Relaxed structures from a DFT study of a neutral Ga atom on Si's site in H-covered Si(001)-2×1

They can include metastable forms, forms that only their symmetry keeps from distorting, and reference structures, such as a clean host or a free molecule. Many lattices were held, and may come from another functional. Learned potentials proposed many of the starting structures, and made any amorphous part.

A slab (1 Ga, 48 H and 223 Si atoms, net moment 1 μB), relaxed in r2SCAN+rVV10 with the first 64 atoms held:
272
Lattice="15.3748 0 0 0 15.3748 0 0 0 32.5" pbc="T T F"
H 1.133 1.922 6
H 2.711 1.922 6
H 4.977 1.922 6
H 6.554 1.922 6
H 8.82 1.922 6
H 10.398 1.922 6
H 12.664 1.922 6
H 14.242 1.922 6
H 1.133 5.766 6
H 2.711 5.766 6
H 4.977 5.766 6
H 6.554 5.766 6
H 8.82 5.766 6
H 10.398 5.766 6
H 12.664 5.766 6
H 14.242 5.766 6
H 1.133 9.609 6
H 2.711 9.609 6
H 4.977 9.609 6
H 6.554 9.609 6
H 8.82 9.609 6
H 10.398 9.609 6
H 12.664 9.609 6
H 14.242 9.609 6
H 1.133 13.453 6
H 2.711 13.453 6
H 4.977 13.453 6
H 6.554 13.453 6
H 8.82 13.453 6
H 10.398 13.453 6
H 12.664 13.453 6
H 14.242 13.453 6
Si 0 1.922 6.968
Si 3.844 1.922 6.968
Si 7.687 1.922 6.968
Si 11.531 1.922 6.968
Si 0 5.766 6.968
Si 3.844 5.766 6.968
Si 7.687 5.766 6.968
Si 11.531 5.766 6.968
Si 0 9.609 6.968
Si 3.844 9.609 6.968
Si 7.687 9.609 6.968
Si 11.531 9.609 6.968
Si 0 13.453 6.968
Si 3.844 13.453 6.968
Si 7.687 13.453 6.968
Si 11.531 13.453 6.968
Si 0 0 8.327
Si 3.844 0 8.327
Si 7.687 0 8.327
Si 11.531 0 8.327
Si 0 3.844 8.327
Si 3.844 3.844 8.327
Si 7.687 3.844 8.327
Si 11.531 3.844 8.327
Si 0 7.687 8.327
Si 3.844 7.687 8.327
Si 7.687 7.687 8.327
Si 11.531 7.687 8.327
Si 0 11.531 8.327
Si 3.844 11.531 8.327
Si 7.687 11.531 8.327
Si 11.531 11.531 8.327
Si 1.921 0.002 9.68
Si 5.766 0.001 9.686
Si 9.609 0.001 9.68
Si 13.453 0.001 9.686
Si 1.922 3.845 9.679
Si 5.765 3.844 9.686
Si 9.609 3.844 9.68
Si 13.453 3.845 9.686
Si 1.922 7.688 9.679
Si 5.765 7.688 9.686
Si 9.609 7.688 9.679
Si 13.453 7.688 9.686
Si 1.922 11.53 9.679
Si 5.765 11.531 9.686
Si 9.609 11.531 9.679
Si 13.453 11.532 9.686
Si 1.922 1.923 11.033
Si 5.766 1.922 11.045
Si 9.61 1.922 11.034
Si 13.454 1.923 11.046
Si 1.922 5.767 11.033
Si 5.766 5.766 11.045
Si 9.609 5.765 11.033
Si 13.453 5.767 11.045
Si 1.922 9.609 11.034
Si 5.765 9.609 11.045
Si 9.609 9.609 11.033
Si 13.453 9.61 11.045
Si 1.922 13.452 11.03
Si 5.765 13.453 11.045
Si 9.609 13.452 11.033
Si 13.453 13.453 11.045
Si 0.007 1.924 12.397
Si 3.836 1.925 12.396
Si 7.694 1.924 12.396
Si 11.524 1.924 12.396
Si 0.007 5.767 12.396
Si 3.836 5.768 12.396
Si 7.694 5.767 12.396
Si 11.524 5.767 12.396
Si 0.006 9.61 12.397
Si 3.836 9.611 12.397
Si 7.694 9.61 12.396
Si 11.524 9.61 12.396
Si 0.008 13.453 12.394
Si 3.835 13.455 12.394
Si 7.695 13.454 12.396
Si 11.523 13.454 12.396
Si 0.016 -0.001 13.75
Si 3.83 0 13.75
Si 7.699 -0.001 13.753
Si 11.521 0 13.753
Si 0.013 3.846 13.754
Si 3.833 3.847 13.753
Si 7.7 3.845 13.754
Si 11.521 3.845 13.754
Si 0.012 7.688 13.755
Si 3.832 7.689 13.754
Si 7.699 7.688 13.754
Si 11.52 7.688 13.754
Si 0.013 11.531 13.754
Si 3.831 11.533 13.752
Si 7.699 11.53 13.754
Si 11.521 11.53 13.754
Si 1.922 0.007 15.136
Si 5.762 0.001 15.081
Si 9.61 0.005 15.134
Si 13.457 -0.001 15.081
Si 5.765 3.849 15.087
Si 9.61 3.848 15.135
Si 13.454 3.847 15.088
Si 1.922 3.85 15.136
Si 1.921 7.692 15.136
Si 5.765 7.69 15.088
Si 9.609 7.689 15.134
Si 13.452 7.688 15.089
Si 1.922 11.536 15.136
Si 5.764 11.536 15.086
Si 9.61 11.534 15.134
Si 13.452 11.534 15.088
Si 5.763 1.92 16.426
Si 13.463 1.918 16.426
Si 5.768 5.769 16.439
Si 13.453 5.767 16.44
Si 5.761 9.613 16.433
Si 13.456 9.608 16.437
Si 5.764 13.456 16.435
Si 13.456 13.454 16.435
Si 1.925 1.93 16.504
Si 9.612 1.924 16.502
Si 1.924 5.771 16.504
Si 9.61 5.767 16.505
Si 1.922 9.613 16.502
Si 9.609 9.607 16.504
Si 1.923 13.459 16.5
Si 9.61 13.454 16.501
Si 3.882 1.934 17.826
Si 7.646 1.93 17.813
Si 11.579 1.925 17.812
Si 15.342 1.932 17.826
Si 3.879 5.774 17.829
Si 7.654 5.771 17.829
Si 11.564 5.768 17.831
Si 15.341 5.773 17.829
Si 3.877 9.616 17.827
Si 7.648 9.62 17.821
Si 11.564 9.614 17.827
Si 15.341 9.614 17.828
Si 3.877 13.462 17.825
Si 7.653 13.463 17.822
Si 11.567 13.459 17.822
Si 15.343 13.46 17.826
Si 3.897 0.01 19.181
Si 7.641 0.01 19.178
Si 11.585 0.006 19.178
Si 15.329 0.009 19.181
Si 7.646 3.838 19.178
Si 11.584 3.832 19.178
Si 3.904 3.855 19.189
Si 15.323 3.853 19.189
Si 3.897 7.695 19.188
Si 7.639 7.694 19.187
Si 11.579 7.684 19.196
Si 15.323 7.694 19.188
Si 3.895 11.54 19.182
Si 7.64 11.538 19.183
Si 11.583 11.534 19.185
Si 15.328 11.539 19.183
Si 1.925 0.012 20.438
Si 9.613 0.02 20.43
Si 1.926 3.854 20.435
Si 9.614 3.859 20.412
Si 1.923 7.697 20.438
Si 9.602 7.741 20.427
Si 1.924 11.54 20.439
Si 9.61 11.562 20.436
Si 5.769 0.018 20.635
Si 13.456 0.015 20.636
Si 5.778 3.869 20.644
Si 13.448 3.867 20.647
Si 5.767 7.696 20.647
Si 5.766 11.544 20.638
Si 13.456 11.541 20.639
Si 13.453 7.69 20.651
Si 9.616 1.943 21.737
Si 1.927 1.934 21.758
Si 1.928 5.775 21.754
Ga 9.622 5.763 21.795
Si 1.925 9.618 21.759
Si 9.612 9.636 21.754
Si 1.925 13.464 21.755
Si 9.613 13.478 21.753
Si 5.776 1.941 22.03
Si 13.454 1.937 22.031
Si 5.774 9.623 22.034
Si 13.451 9.619 22.036
Si 5.771 13.47 22.028
Si 13.456 13.467 22.029
Si 5.776 5.782 22.063
Si 13.455 5.778 22.069
Si 7.815 1.963 23.246
Si 11.415 1.958 23.248
Si 0.116 1.938 23.256
Si 3.739 1.937 23.255
Si 0.128 5.779 23.252
Si 3.727 5.779 23.252
Si 7.771 5.813 23.317
Si 11.459 5.802 23.324
Si 0.115 9.621 23.259
Si 3.736 9.621 23.258
Si 7.809 9.63 23.26
Si 11.415 9.624 23.261
Si 0.116 13.467 23.256
Si 3.735 13.467 23.255
Si 7.805 13.483 23.254
Si 11.42 13.478 23.254
Si 0.724 0.015 24.473
Si 3.129 0.015 24.472
Si 8.411 0.036 24.464
Si 10.816 0.032 24.465
Si 0.726 3.858 24.475
Si 3.129 3.858 24.475
Si 8.41 3.877 24.491
Si 10.824 3.87 24.498
Si 0.725 7.699 24.476
Si 3.128 7.699 24.476
Si 8.405 7.724 24.517
Si 10.821 7.718 24.517
Si 0.723 11.544 24.474
Si 3.128 11.544 24.473
Si 8.409 11.558 24.469
Si 10.815 11.554 24.469
H 0.187 0.012 25.865
H 3.666 0.011 25.865
H 7.873 0.032 25.856
H 11.353 0.028 25.857
H 7.89 3.788 25.889
H 11.332 3.771 25.9
H 0.185 3.857 25.866
H 3.671 3.857 25.865
H 0.184 7.697 25.867
H 3.67 7.699 25.866
H 7.887 7.83 25.915
H 11.333 7.828 25.916
H 0.186 11.547 25.866
H 3.665 11.547 25.866
H 7.873 11.564 25.862
H 11.351 11.56 25.861

A slab (1 Ga, 48 H and 223 Si atoms, net moment 1 μB), relaxed in r2SCAN+rVV10 with the first 64 atoms held:
272
Lattice="15.3748 0 0 0 15.3748 0 0 0 32.5" pbc="T T F"
H 1.133 1.922 6
H 2.711 1.922 6
H 4.977 1.922 6
H 6.554 1.922 6
H 8.82 1.922 6
H 10.398 1.922 6
H 12.664 1.922 6
H 14.242 1.922 6
H 1.133 5.766 6
H 2.711 5.766 6
H 4.977 5.766 6
H 6.554 5.766 6
H 8.82 5.766 6
H 10.398 5.766 6
H 12.664 5.766 6
H 14.242 5.766 6
H 1.133 9.609 6
H 2.711 9.609 6
H 4.977 9.609 6
H 6.554 9.609 6
H 8.82 9.609 6
H 10.398 9.609 6
H 12.664 9.609 6
H 14.242 9.609 6
H 1.133 13.453 6
H 2.711 13.453 6
H 4.977 13.453 6
H 6.554 13.453 6
H 8.82 13.453 6
H 10.398 13.453 6
H 12.664 13.453 6
H 14.242 13.453 6
Si 0 1.922 6.968
Si 3.844 1.922 6.968
Si 7.687 1.922 6.968
Si 11.531 1.922 6.968
Si 0 5.766 6.968
Si 3.844 5.766 6.968
Si 7.687 5.766 6.968
Si 11.531 5.766 6.968
Si 0 9.609 6.968
Si 3.844 9.609 6.968
Si 7.687 9.609 6.968
Si 11.531 9.609 6.968
Si 0 13.453 6.968
Si 3.844 13.453 6.968
Si 7.687 13.453 6.968
Si 11.531 13.453 6.968
Si 0 0 8.327
Si 3.844 0 8.327
Si 7.687 0 8.327
Si 11.531 0 8.327
Si 0 3.844 8.327
Si 3.844 3.844 8.327
Si 7.687 3.844 8.327
Si 11.531 3.844 8.327
Si 0 7.687 8.327
Si 3.844 7.687 8.327
Si 7.687 7.687 8.327
Si 11.531 7.687 8.327
Si 0 11.531 8.327
Si 3.844 11.531 8.327
Si 7.687 11.531 8.327
Si 11.531 11.531 8.327
Si 1.922 0 9.68
Si 5.766 0 9.686
Si 9.609 0 9.681
Si 13.453 0 9.683
Si 1.922 3.844 9.68
Si 5.766 3.844 9.686
Si 9.609 3.844 9.68
Si 13.453 3.844 9.686
Si 1.922 7.687 9.68
Si 5.766 7.687 9.686
Si 9.609 7.688 9.68
Si 13.453 7.687 9.686
Si 1.922 11.53 9.68
Si 5.766 11.53 9.687
Si 9.609 11.531 9.68
Si 13.453 11.531 9.686
Si 1.922 1.922 11.035
Si 5.765 1.922 11.045
Si 9.608 1.922 11.035
Si 13.453 1.92 11.042
Si 1.922 5.765 11.035
Si 5.765 5.766 11.045
Si 9.608 5.766 11.035
Si 13.453 5.766 11.045
Si 1.922 9.609 11.035
Si 5.765 9.609 11.045
Si 9.608 9.61 11.035
Si 13.453 9.609 11.045
Si 1.922 13.453 11.035
Si 5.765 13.453 11.045
Si 9.608 13.453 11.035
Si 13.453 13.455 11.042
Si 0.006 1.919 12.394
Si 3.838 1.922 12.398
Si 7.692 1.922 12.398
Si 11.525 1.92 12.394
Si 0.006 5.765 12.397
Si 3.838 5.766 12.398
Si 7.693 5.766 12.398
Si 11.524 5.766 12.396
Si 0.007 9.609 12.396
Si 3.838 9.608 12.398
Si 7.693 9.608 12.398
Si 11.525 9.609 12.397
Si 0.005 13.455 12.394
Si 3.838 13.452 12.398
Si 7.693 13.452 12.398
Si 11.526 13.455 12.394
Si 0.007 3.841 13.75
Si 11.523 3.841 13.749
Si 0.007 11.534 13.749
Si 11.522 11.534 13.749
Si 0.011 0 13.754
Si 3.833 0 13.755
Si 7.697 0 13.755
Si 11.519 0 13.754
Si 3.834 3.845 13.755
Si 7.696 3.844 13.755
Si 0.01 7.687 13.754
Si 3.833 7.687 13.756
Si 7.697 7.687 13.756
Si 11.519 7.688 13.754
Si 3.833 11.53 13.755
Si 7.696 11.53 13.755
Si 1.922 0 15.135
Si 5.765 -0.001 15.092
Si 9.607 -0.001 15.135
Si 13.452 0 15.088
Si 1.917 3.84 15.127
Si 5.765 3.848 15.095
Si 9.613 3.84 15.126
Si 13.452 3.843 15.088
Si 1.922 7.687 15.134
Si 5.765 7.687 15.094
Si 9.609 7.687 15.134
Si 13.452 7.687 15.089
Si 1.917 11.534 15.126
Si 5.765 11.525 15.094
Si 9.613 11.534 15.127
Si 13.453 11.531 15.088
Si 5.764 1.923 16.439
Si 13.452 1.922 16.436
Si 5.765 5.769 16.448
Si 13.452 5.765 16.437
Si 5.764 9.605 16.447
Si 13.451 9.609 16.437
Si 5.764 13.45 16.438
Si 13.451 13.452 16.436
Si 1.922 1.923 16.499
Si 9.606 1.923 16.499
Si 1.918 5.759 16.493
Si 9.612 5.757 16.491
Si 1.917 9.617 16.491
Si 9.611 9.616 16.491
Si 1.922 13.451 16.498
Si 9.606 13.451 16.499
Si 3.876 1.926 17.829
Si 7.652 1.925 17.829
Si 11.562 1.922 17.823
Si 15.341 1.924 17.823
Si 3.863 5.774 17.822
Si 7.667 5.773 17.821
Si 11.562 5.766 17.823
Si 15.342 5.767 17.823
Si 3.862 9.6 17.82
Si 7.667 9.598 17.821
Si 11.562 9.605 17.823
Si 15.342 9.606 17.823
Si 3.876 13.447 17.828
Si 7.652 13.447 17.829
Si 11.561 13.449 17.822
Si 15.341 13.451 17.822
Si 3.892 -0.001 19.181
Si 7.635 -0.001 19.182
Si 15.327 0 19.176
Si 11.576 3.844 19.181
Si 15.327 3.846 19.18
Si 3.896 3.852 19.185
Si 7.632 3.851 19.184
Si 3.874 7.689 19.176
Si 7.65 7.685 19.176
Si 11.581 7.685 19.187
Si 15.319 7.688 19.187
Si 3.894 11.522 19.183
Si 7.631 11.521 19.183
Si 11.574 11.527 19.18
Si 15.326 11.529 19.179
Si 11.575 15.373 19.176
Si 1.92 0 20.436
Si 1.923 3.848 20.437
Si 9.605 3.846 20.438
Si 1.916 7.686 20.426
Si 9.61 7.684 20.426
Si 1.922 11.525 20.437
Si 9.604 11.523 20.437
Si 9.607 15.373 20.437
Si 5.763 -0.001 20.64
Si 13.451 -0.001 20.624
Si 13.451 3.845 20.631
Si 13.451 7.686 20.63
Si 5.763 11.526 20.649
Si 13.451 11.527 20.63
Si 5.764 3.846 20.651
Ga 5.764 7.684 20.652
Si 1.92 1.924 21.754
Si 9.609 1.922 21.755
Si 1.93 5.768 21.761
Si 9.598 5.766 21.762
Si 1.927 9.606 21.76
Si 9.596 9.603 21.759
Si 9.607 13.448 21.753
Si 1.918 13.45 21.753
Si 5.764 1.92 22.032
Si 13.451 1.918 22.018
Si 13.451 5.766 22.027
Si 13.449 9.606 22.026
Si 5.762 13.453 22.031
Si 13.45 13.454 22.018
Si 5.765 5.741 22.068
Si 5.759 9.632 22.066
Si 0.106 1.919 23.249
Si 11.422 1.917 23.25
Si 0.105 13.453 23.248
Si 11.421 13.451 23.248
Si 3.725 1.925 23.259
Si 7.803 1.925 23.259
Si 3.733 5.747 23.276
Si 7.795 5.746 23.277
Si 0.111 5.764 23.252
Si 11.416 5.762 23.253
Si 0.109 9.609 23.252
Si 3.73 9.623 23.275
Si 7.793 9.621 23.273
Si 11.415 9.607 23.251
Si 3.723 13.446 23.258
Si 7.802 13.445 23.257
Si 0.711 -0.001 24.468
Si 0.694 3.837 24.477
Si 3.095 3.835 24.493
Si 8.434 3.834 24.494
Si 10.835 3.836 24.477
Si 0.714 7.686 24.472
Si 3.12 7.686 24.476
Si 8.406 7.685 24.476
Si 10.811 7.685 24.471
Si 0.692 11.535 24.476
Si 3.093 11.537 24.491
Si 8.43 11.535 24.49
Si 10.831 11.533 24.475
Si 3.116 15.373 24.469
Si 8.411 15.372 24.469
Si 10.816 15.372 24.468
H 0.17 0 25.859
H 0.134 3.832 25.86
H 3.624 3.815 25.889
H 7.903 3.814 25.889
H 11.395 3.83 25.86
H 0.169 7.686 25.861
H 3.64 7.686 25.876
H 7.886 7.686 25.876
H 11.358 7.685 25.861
H 0.133 11.542 25.86
H 11.39 11.538 25.859
H 3.625 11.556 25.886
H 7.9 11.554 25.885
H 3.648 15.372 25.864
H 7.879 15.372 25.863
H 11.357 15.371 25.859

A slab (1 Ga, 48 H and 223 Si atoms, net moment 1 μB), relaxed in r2SCAN+rVV10 with the first 64 atoms held:
272
Lattice="15.3748 0 0 0 15.3748 0 0 0 32.5" pbc="T T F"
H 1.133 1.922 6
H 2.711 1.922 6
H 4.977 1.922 6
H 6.554 1.922 6
H 8.82 1.922 6
H 10.398 1.922 6
H 12.664 1.922 6
H 14.242 1.922 6
H 1.133 5.766 6
H 2.711 5.766 6
H 4.977 5.766 6
H 6.554 5.766 6
H 8.82 5.766 6
H 10.398 5.766 6
H 12.664 5.766 6
H 14.242 5.766 6
H 1.133 9.609 6
H 2.711 9.609 6
H 4.977 9.609 6
H 6.554 9.609 6
H 8.82 9.609 6
H 10.398 9.609 6
H 12.664 9.609 6
H 14.242 9.609 6
H 1.133 13.453 6
H 2.711 13.453 6
H 4.977 13.453 6
H 6.554 13.453 6
H 8.82 13.453 6
H 10.398 13.453 6
H 12.664 13.453 6
H 14.242 13.453 6
Si 0 1.922 6.968
Si 3.844 1.922 6.968
Si 7.687 1.922 6.968
Si 11.531 1.922 6.968
Si 0 5.766 6.968
Si 3.844 5.766 6.968
Si 7.687 5.766 6.968
Si 11.531 5.766 6.968
Si 0 9.609 6.968
Si 3.844 9.609 6.968
Si 7.687 9.609 6.968
Si 11.531 9.609 6.968
Si 0 13.453 6.968
Si 3.844 13.453 6.968
Si 7.687 13.453 6.968
Si 11.531 13.453 6.968
Si 0 0 8.327
Si 3.844 0 8.327
Si 7.687 0 8.327
Si 11.531 0 8.327
Si 0 3.844 8.327
Si 3.844 3.844 8.327
Si 7.687 3.844 8.327
Si 11.531 3.844 8.327
Si 0 7.687 8.327
Si 3.844 7.687 8.327
Si 7.687 7.687 8.327
Si 11.531 7.687 8.327
Si 0 11.531 8.327
Si 3.844 11.531 8.327
Si 7.687 11.531 8.327
Si 11.531 11.531 8.327
Si 1.922 0 9.678
Si 5.766 -0.001 9.687
Si 9.609 0 9.68
Si 13.452 0.001 9.687
Si 1.922 3.845 9.68
Si 5.765 3.844 9.687
Si 9.609 3.844 9.68
Si 13.453 3.845 9.687
Si 1.922 7.688 9.68
Si 5.766 7.687 9.686
Si 9.609 7.688 9.68
Si 13.453 7.688 9.687
Si 1.922 11.531 9.68
Si 5.766 11.53 9.687
Si 9.609 11.531 9.68
Si 13.453 11.531 9.686
Si 1.922 1.922 11.031
Si 5.767 1.921 11.045
Si 9.609 1.922 11.034
Si 13.452 1.923 11.045
Si 1.922 5.767 11.034
Si 5.767 5.765 11.046
Si 9.609 5.766 11.034
Si 13.451 5.767 11.046
Si 1.922 9.609 11.034
Si 5.767 9.608 11.046
Si 9.609 9.609 11.034
Si 13.452 9.61 11.046
Si 1.922 13.454 11.031
Si 5.767 13.452 11.045
Si 9.609 13.453 11.034
Si 13.452 13.453 11.045
Si 0.007 1.921 12.394
Si 3.837 1.921 12.394
Si 7.695 1.923 12.398
Si 11.523 1.924 12.398
Si 0.006 5.766 12.398
Si 3.837 5.767 12.397
Si 7.695 5.766 12.399
Si 11.523 5.767 12.399
Si 0.007 9.609 12.397
Si 3.838 9.609 12.397
Si 7.696 9.608 12.399
Si 11.524 9.609 12.399
Si 0.008 13.454 12.393
Si 3.837 13.455 12.394
Si 7.696 13.452 12.398
Si 11.524 13.453 12.398
Si 0.013 11.533 13.75
Si 0.011 0.001 13.752
Si 3.833 0.001 13.752
Si 7.699 0 13.754
Si 11.519 0.001 13.754
Si 0.013 3.842 13.751
Si 3.831 3.843 13.75
Si 7.701 3.845 13.756
Si 11.518 3.846 13.756
Si 0.011 7.688 13.756
Si 3.834 7.688 13.756
Si 7.701 7.687 13.757
Si 11.518 7.689 13.757
Si 3.831 11.533 13.75
Si 7.701 11.53 13.756
Si 11.518 11.531 13.756
Si 1.922 0.001 15.131
Si 5.766 0.001 15.086
Si 9.609 0.001 15.135
Si 13.453 0.001 15.086
Si 1.922 3.844 15.132
Si 5.763 3.841 15.084
Si 13.455 3.842 15.084
Si 9.609 3.851 15.142
Si 1.923 7.688 15.136
Si 5.768 7.688 15.093
Si 9.61 7.688 15.141
Si 13.451 7.689 15.093
Si 1.923 11.533 15.132
Si 5.764 11.534 15.085
Si 9.61 11.526 15.142
Si 13.456 11.535 15.083
Si 5.765 1.922 16.434
Si 13.454 1.922 16.434
Si 5.762 5.76 16.433
Si 13.456 5.761 16.433
Si 5.763 9.615 16.434
Si 13.457 9.617 16.432
Si 5.765 13.454 16.434
Si 13.454 13.454 16.433
Si 1.923 1.922 16.498
Si 9.609 1.924 16.5
Si 1.922 5.765 16.499
Si 9.61 5.772 16.514
Si 1.923 9.612 16.499
Si 9.61 9.604 16.514
Si 1.922 13.455 16.498
Si 9.61 13.452 16.5
Si 3.877 1.923 17.823
Si 7.653 1.924 17.823
Si 11.566 1.924 17.823
Si 15.342 1.923 17.822
Si 3.877 5.767 17.825
Si 7.645 5.771 17.83
Si 11.574 5.773 17.83
Si 15.342 5.767 17.824
Si 3.878 9.61 17.824
Si 7.647 9.603 17.831
Si 11.576 9.604 17.829
Si 15.343 9.61 17.824
Si 3.877 13.454 17.823
Si 7.653 13.453 17.823
Si 11.567 13.452 17.823
Si 15.342 13.454 17.822
Si 3.893 0.001 19.18
Si 7.638 0.001 19.177
Si 11.582 0 19.177
Si 15.326 0.001 19.179
Si 3.893 3.843 19.18
Si 7.641 3.844 19.181
Si 11.579 3.845 19.181
Si 15.327 3.843 19.179
Si 3.882 7.689 19.183
Si 7.598 7.687 19.183
Si 11.621 7.689 19.182
Si 15.338 7.689 19.182
Si 3.893 11.533 19.18
Si 7.64 11.531 19.181
Si 11.579 11.531 19.18
Si 15.327 11.533 19.179
Si 1.922 0.001 20.435
Si 9.61 0.001 20.43
Si 1.923 3.845 20.435
Si 9.61 3.825 20.443
Si 1.922 7.689 20.434
Ga 9.611 7.687 20.427
Si 1.922 11.532 20.434
Si 9.61 11.551 20.442
Si 5.767 0.001 20.635
Si 13.453 0.001 20.634
Si 5.766 3.844 20.633
Si 13.454 3.844 20.633
Si 5.746 7.688 20.63
Si 13.474 7.688 20.628
Si 5.766 11.532 20.633
Si 13.454 11.532 20.632
Si 1.923 1.923 21.754
Si 9.61 1.907 21.752
Si 9.609 5.728 21.755
Si 1.922 5.767 21.754
Si 1.922 9.611 21.754
Si 9.609 9.648 21.754
Si 1.922 13.454 21.754
Si 9.609 13.468 21.752
Si 5.768 1.923 22.029
Si 13.452 1.922 22.028
Si 5.769 5.765 22.029
Si 13.45 5.765 22.028
Si 5.769 9.611 22.029
Si 13.45 9.611 22.027
Si 5.768 13.454 22.029
Si 13.452 13.453 22.028
Si 0.113 1.923 23.254
Si 3.732 1.922 23.255
Si 7.804 1.923 23.255
Si 11.417 1.923 23.254
Si 11.415 5.75 23.255
Si 0.112 5.765 23.252
Si 3.732 5.764 23.252
Si 7.805 5.75 23.255
Si 0.112 9.612 23.252
Si 3.732 9.612 23.252
Si 7.805 9.625 23.256
Si 11.415 9.624 23.254
Si 0.113 13.454 23.254
Si 3.732 13.453 23.254
Si 7.803 13.452 23.255
Si 11.416 13.452 23.254
Si 0.72 0.001 24.472
Si 3.125 0 24.472
Si 8.407 0.001 24.472
Si 10.814 0 24.471
Si 0.72 3.845 24.472
Si 3.124 3.845 24.473
Si 8.406 3.837 24.489
Si 10.815 3.837 24.489
Si 0.719 7.688 24.467
Si 3.124 7.688 24.467
Si 8.408 7.688 24.452
Si 10.812 7.687 24.451
Si 0.72 11.532 24.472
Si 3.124 11.532 24.473
Si 8.405 11.538 24.489
Si 10.814 11.538 24.488
H 7.881 7.688 25.849
H 11.34 7.688 25.848
H 0.182 0.001 25.864
H 3.662 0 25.864
H 7.871 0 25.865
H 11.35 0 25.864
H 0.181 3.842 25.864
H 3.662 3.843 25.865
H 7.869 3.801 25.882
H 11.352 3.801 25.882
H 0.183 7.688 25.86
H 3.66 7.689 25.861
H 0.181 11.534 25.864
H 3.663 11.534 25.865
H 7.869 11.574 25.882
H 11.352 11.573 25.881
